Hf3RuZn2 (P4/mmm) by r2SCAN+SOC (remark: doubtful: it includes the strain energy of another functional's geometry) → energy of formation -0.43 eV/atom
Sc2PdCu2 (110) (I4/mmm), 11.6 Å thick film by r²SCAN → mean distance to the nearest neighbour 2.630 Å, distance between the film's outermost nuclei 9.508 Å, shortest distance between two atoms 2.511 Å
NbCr3C4 (Pm-3m) by MACE-MPA-0 (machine-learned potential) → volume 9.3 Å³/atom
Sr3Al2O6 (I4/mmm) by MACE-MPA-0 (machine-learned potential) → energy of formation -3.04 eV/atom; vs experiment: Sr3Al2O6 (Pa-3): formation enthalpy = -844.79 kcal/mol, or -3.3303 eV/atom (298 K)
AlBAs2 (11-20) (R3m), 3.7 Å thick film by optB88-vdW → ionization energy 5.51 eV
YScAs (001) (P4/nmm), 15.5 Å thick film by r2SCAN+SOC → surface energy 1.00 J/m2
infinite-layer SrCuO2 (P4/mmm), Ca substituting for Sr, 1 in 8 by SOGGA → density of states within about 0.4 eV of the Fermi level 0.210 states/eV per atom
BaCa3Pd (Pm-3m), neutral B interstitial, 40-atom cell, from the pure elements by vdW-DF-cx (remark: doubtful: it includes the strain energy of another functional's geometry) → defect formation energy 1.37 eV
KLi2F3 (100) (I4/mmm), 7.5 Å thick film by N12-SX → electron affinity 0.98 eV
Ti2Ni3 (001) (Cmcm), 8.5 Å thick film by r2SCAN+rVV10 (remark: doubtful: it includes the strain energy of another functional's geometry) → surface energy 2.30 J/m2
Y2Ta2C3 (001) (C2/m), 5.4 Å thick film by r²SCAN → mean distance to the nearest neighbour 2.196 Å, distance between the film's outermost nuclei 3.426 Å, shortest distance between two atoms 2.041 Å
BaMg2Sb2 (I4/mmm), Al substituting for Mg, 1 in 18 by r²SCAN → lattice constant a 4.567 Å, lattice constant c 14.77 Å, mean distance from the doped site to its 8 nearest neighbours 3.003 Å, change in volume per atom -0.645 %
Sc3Co8Sn (P3m1) by N12 → density of states within about 0.4 eV of the Fermi level 1.304 states/eV per atom, spin polarisation near the Fermi level -37.78 %, largest spin moment on one atom 0.993 μB
Sr6AgMg (Fmmm) by GGA-PBEsol (remark: doubtful: it relaxed to a cell whose proportions differ from the given one's by over 8%) → density of states within about 0.4 eV of the Fermi level 1.048 states/eV per atom
Ta2NbMoB4 (Amm2), neutral interstitial hydrogen (H_i), simulation box of 24 atoms by r²SCAN → largest shift of a host atom 0.042 Å
K2AlF6, (10-10) film, around 10 Å in thickness, indices relative to the ordered structure's axes by r²SCAN → density of states within about 0.2 eV of the Fermi level 1.490 states/eV per atom
ZrNi2Si2 (100) (I4/mmm), 9.3 Å thick film by r2SCAN+rVV10 → work function 4.67 eV
V3W5 (P4/mmm), neutral vanadium-on-tungsten antisite (next to 5 V and 9 W), in the vanadium-rich limit, using a cell of 32 atoms by optPBE-vdW (remark: doubtful: it includes the strain energy of another functional's geometry) → defect formation energy -0.14 eV
ordered Ge0.25Si0.75 (Pm), neutral silicon vacancy defect (VSi) (site 2 of 12), simulation box of 32 atoms by HISS → calculated widest gap near the Fermi level 1.265 eV, calculated gap between filled and empty levels 1.265 eV
Ca6Mg3Cu10Au2Ga9 (P2), dopants far apart by vdW-DF2 → density of states within about 0.4 eV of the Fermi level 0.473 states/eV per atom
Mg3Hf2TiN6, (100) film, slab thickness of about 13 Å, indexed in the ordered cell, Mg atoms nearest the surface replaced with Zn by HSE → ionization energy 4.65 eV
Mg6Bi2N (Fm-3m), neutral magnesium vacancy defect (VMg), simulation box of 36 atoms by HSE → density of states within about 0.4 eV of the Fermi level 0.153 states/eV per atom
IrPd2Zn5 (I4/mmm), (100) surface, 9.7 Å film by HSE → work function 4.56 eV
RuCoAl2 (Cmmm) by GGA-PBEsol (remark: doubtful: it relaxed to a cell whose proportions differ from the given one's by over 8%) → calculated band gap 0.00 eV